Formula  Space group  System  Functional  Remark  Result
Cd5SeTe4  Imm2, orthorhombic  -  PET-OMat-S (machine-learned potential)  -  lowest optical phonon frequency at Γ (imaginary shown as negative) 29.51 cm-1
SrPbZr2O6  Pmm2, orthorhombic  -  SevenNet-0 (machine-learned potential)  without LO-TO splitting  highest-frequency Γ mode without LO–TO splitting 768 cm-1
SiO2  Cc, monoclinic  under uniaxial strain of +3% in the [010] direction, other dimensions fixed  DFT (PBE)  doubtful  hole effective mass (harmonic mean over directions) 2.132 m_0
NbFe6Si6  P6/mmm, hexagonal  -  DFT (PBEsol)  -  density ρ 6.501 g cm⁻³; mean nearest-neighbour (NN) spacing 2.390 angstrom; a-axis lattice constant 4.796 angstrom; lattice constant c 7.648 angstrom; Si-site bond distance averaged over the first neighbor shell 2.418 angstrom
Ni3PtSi4  Pm, monoclinic  +4.5% [100]/[010] shear strain  DFT-LDA  -  electronic density of states near the Fermi level (within about 0.2 eV) 0.307 states/eV per atom
CsW2Se6  Fd-3m  -  DFT-LDA  -  calculated energy band gap 0.00 eV
Ga5Al3Se8  P3m1, trigonal  -  r2SCAN meta-GGA  doubtful: it includes the strain energy of another functional's geometry  formation enthalpy -0.75 eV/atom
ZnCo3C  Pm-3m  no spin  DFT (PBEsol)  -  atomic volume 10.1 A^3/atom